Simulation summary

Task: estimate the vdW-DF-cx result for S4TaW (space group P-6m2).
Answer: density of states within about 0.4 eV of the Fermi energy 0.334 states/eV per atom

Q: What does PBEsol give for the point defect Sc_Hf (site 1 of 2) in C5Hf3Nb2 (space group R-3m) (with 11.1% scandium)?
A: The density of states within about 0.4 eV of the Fermi energy is 0.278 states/eV per atom.

Q: What does PBE give for the neutral point defect Al_Cu in Al4AuCu (space group I422) (supercell size: 24 atoms)?
A: The density of states within about 0.4 eV of the Fermi energy is 0.290 states/eV per atom.

Q: What does PBEsol give for the point defect In_Hg (next to 1 S and 3 Te) in Hg2STe (space group R3m) (substitution level 1/14)?
A: The density of states within about 0.4 eV of the Fermi energy is 0.102 states/eV per atom.

Task: estimate the r2SCAN result for Ge substituting for Ga in InGaTe2 (space group R-3m) (1 in 7).
Answer: density of states within about 0.4 eV of the Fermi energy 0.399 states/eV per atom

Task: estimate the r2SCAN+D3(BJ) result for PtSSe3Sn (space group P3m1) (remark: doubtful: the average over energy may be far from the value at the Fermi level itself, and can even change the other way).
Answer: density of states within about 0.4 eV of the Fermi energy 0.084 states/eV per atom

Task: estimate the LDA result for Al6NiRu (space group P-6m2).
Answer: density of states within about 0.4 eV of the Fermi energy 0.302 states/eV per atom

Task: estimate the LDA result for the point defect Ga_In in ε-Au3In (with 25% gallium) (remark: doubtful).
Answer: density of states within about 0.4 eV of the Fermi energy 0.318 states/eV per atom

Q: What does PBE give for titanium phosphide (space group P6_3/mmc)?
A: The density of states within about 0.4 eV of the Fermi energy is 0.402 states/eV per atom.

Task: estimate the rSCAN result for a neutral P vacancy (next to 3 Be and 1 Ge) in BeGeAsP (space group Pm) (32-atom cell).
Answer: density of states within about 0.4 eV of the Fermi energy 0.115 states/eV per atom

Q: What does rev-vdW-DF2 give for the point defect In_Pd (next to 6 Pd and 6 Pt) in Pd3Pt5 (space group P2/m) (with 8.33% indium) (remark: doubtful)?
A: The density of states within about 0.4 eV of the Fermi energy is 1.357 states/eV per atom.

Q: What does r2SCAN give for the point defect Ti_Mo in CCrMoN (space group P3m1) (substitution level 1/9) (remark: doubtful)?
A: The density of states within about 0.4 eV of the Fermi energy is 0.434 states/eV per atom.